Calculated properties

## Sc₃MgGa₂ (space group P3̄m1, trigonal)
r2SCAN results
ε1 at 633 nm: 0.45
Im(ε) at 633 nm: 26

## La₆AsS₅ (space group C2/m, monoclinic)
r2SCAN+rVV10 results
ε1 at 633 nm: -0.78
Im(ε) at 633 nm: 1.7